Computed values

According to DFT (PBEsol), ScPb (Cmcm) (remark: without LO-TO splitting) has a highest zone-center phonon frequency of 205 cm⁻¹. According to HISS, Mg2Zn4S2TeSe3 (C2) has a theoretical band gap of 3.0 eV.